Formula, Case, Functional, Remark, Energy change on adsorption of the intact molecule (negative if bound) [eV]
amorphous HfO₂ surface with an OH density of 6.7 nm⁻², "diethylzinc adsorbed on a full inhibitor layer of (dimethylamino)trimethylsilane (bound by SiMe3(NMe2) + H* → SiC3H9* + C2H7N; 2.5 per nm²), less one molecule per cell,, 1.19 nm² periodic slab model", rev-vdW-DF2//r2SCAN+rVV10, not checked against measurements; one patch of a glass that a learned potential made, -0.72